Within ωB97M-V/SMD//B3LYP-D4, the aqueous cleavage of the B-N bond of B(NH2)(OH)-NHB(NH2)2 (a cluster model of boron nitride) by F⁻ (3 added explicit waters, c(etchant) = 1 mol/L, along the associative path) (remark: this method missed its lab check) is found to have an electronic energy of the reactant complex relative to the separated reactants of -42.0 kJ/mol, an electronic energy of the first transition state relative to the separated reactants (B-F forms) of 11.1 kJ/mol, an electronic energy of the first intermediate relative to the separated reactants (adduct) of -10.7 kJ/mol, an electronic energy of the second transition state relative to the separated reactants (H transfer) of 22.8 kJ/mol, an electronic energy of the second intermediate relative to the separated reactants (adduct) of 11.2 kJ/mol and an electronic energy of the third transition state relative to the separated reactants (B-N breaks) of 32.8 kJ/mol.

the aqueous-phase hydrolysis of the Si-Ge linkage by H$_{3}$O⁺ in the Si(GeH$_{3}$)(OH)$_{2}$-GeH$_{3}$ cluster representing SiGe (direct mechanism with no adduct intermediate, 3 additional explicit waters, etchant concentration 1 mol/L) was studied in ωB97M-V/SMD//B3LYP-D4 (remark: this method missed its lab check; probably too high, as the hydronium must stay beside the bond), where its electronic energy of the reactant complex relative to the separated reactants equals -41.3 kJ/mol, its electronic energy of the first transition state relative to the separated reactants (Si-O forms, Si-Ge breaks and H transfer) equals 50.7 kJ/mol, its electronic energy of the intermediate relative to the separated reactants (with the bond broken and a new group on the center) equals 43.3 kJ/mol, its electronic energy of the second transition state relative to the separated reactants (2 H transfers) equals 51.2 kJ/mol and its electronic energy of the product complex relative to the separated reactants equals -119.2 kJ/mol.